First-principles data

According to transition-state theory on rev-vdW-DF2//r²SCAN+rVV10, the reaction O-H* + MoF6 → O-MoF5* + HF (with that O pulled off the surface in the product's settled form) on amorphous TiO2 film surface with an areal OH density of 4.1/nm² (in-plane cell area 1.46 nm², pressure of the gas 10 Pa) (remark: this method missed its lab check on sticking probabilities; a higher saddle may lie on the way; an unconfirmed saddle; one patch of a glass that a learned potential made; with estimated vibrations) has an Arrhenius activation energy of the surface reaction starting from the adsorbed state at 250 °C of 0.52 eV, a lg(k/s⁻¹) for the reaction starting from the adsorbed state, 250 °C of 9.1, a log10 k_r (reverse reaction, k_r in s⁻¹) at 250 °C of 11.2 and a log10 of the fraction of impinging molecules that react at 250 °C of -4.3.
According to DFT-LDA, anatase TiO2 with 1 Sc for Ti and 1 F for O in 8 formula units (lowest arrangement found, stress-free, space group Cmm2, the ideal anatase cell's axes a ≤ b) (remark: not checked against measurements) has a lattice constant a of 3.765 Å, a cell parameter along the b axis of 3.775 Å, a c-axis length of 9.592 Å and a cell volume per formula unit of 34.08 Å³.
At the optB88-vdW//r²SCAN+rVV10 level, RuO4 adsorbed on TiN(111) covered by a complete O layer continuing the N sublattice, with H on one third of the O atoms (surface cell area 0.93 nm²) (remark: not checked against measurements; includes a rearrangement of the surface) shows a molecular adsorption energy (negative if bound) of -3.15 eV.
At the LAK with a full core hole on r²SCAN geometries level, an O atom (neighbours Ga at 1.82 Å (which has 4 O), Zn at 1.92 Å (4 O), In at 2.15 Å (4 O); 2.68 Å from the defect) at an O vacancy (charge +2; the missing O was bonded to 2 Ga and 1 Zn; nearest metals Zn at 2.6 Å, Ga at 3.0 Å, Zn at 3.1 Å, Ga at 3.1 Å and In at 3.1 Å) in amorphous In-Ga-Zn oxide (In:Ga:Zn = 1:1:4) (1 eV broadening, energy scale calibrated to ZnO's measured peak) (remark: not checked against measurements; a learned potential made the glass; includes a lasting rearrangement of the glass) shows a cross section at the 1st of 2 maxima in the O K-edge NEXAFS spectrum of 1.02 Mb and a cross section at the 2nd of 2 maxima in the O K-edge NEXAFS of 0.43 Mb.